Calculated properties

underdense amorphous InGaZnO4 of density 5.53 g/cm³, Zn atom (bonded to 4 O; to 5 O without the defect; 3.78 Å from the defect) at an O vacancy (charge +2; the missing O was bonded to 2 In and 1 Ga; nearest metals In at 2.4 Å, In at 2.5 Å, Ga at 2.9 Å, Ga at 3.0 Å and Zn at 3.1 Å) by DFT (r2SCAN) (remark: not checked against measurements; a learned potential made the glass; without the cell's charged background, about 0.2 eV higher per unit of positive charge; with the core hole its sign may differ) → initial-state Zn 1s binding-energy shift (relative to its element's mean in the defect-free film) 0.27 eV, initial-state Zn 1s binding-energy shift (relative to the same atom without the defect) 0.33 eV